Computed values

## Co4IrTi in F-43m
rev-vdW-DF2 results
remark: doubtful: it includes the strain energy of another functional's geometry
formation energy: -0.23 eV atom⁻¹

## Al3BN4 in R3m
GGA-PBEsol results
formation energy: -1.18 eV atom⁻¹